DFT results

Calculations on Ag2BiO3 [Pnn2] with r²SCAN with spin–orbit coupling yield a SOC-induced valence-band spin splitting of 0.00 meV, a conduction-band spin splitting of 45 meV and a spin-splitting parameter α of the conduction band of 0.27 eV Å. With r²SCAN with spin–orbit coupling, we obtain for KAgTeF6 [P3] a SOC-induced valence-band spin splitting of 170 meV, a conduction-band spin splitting of 72 meV and a spin-splitting parameter α of the conduction band of 0.31 eV Å.